Within r2SCAN+rVV10, a Si atom (bonded to 2 H and 2 N, and to Si of the surface) of intact adsorbed SiH2(NMe2)2 on bare Si(100) p(2×2) surface with tilted dimers (adsorbate coverage of 0.85 per nm²) (remark: partly dissociated, with a bond stretched by over 18%) is found to have a bond length Si-H of 1.49 Å, a shortest bond length Si-N of 2.12 Å, a longest bond length Si-N of 2.14 Å, a bond length Si-Si (to the surface) of 2.38 Å and a height above the adsorbate-free surface's top heavy atom of 1.6 Å.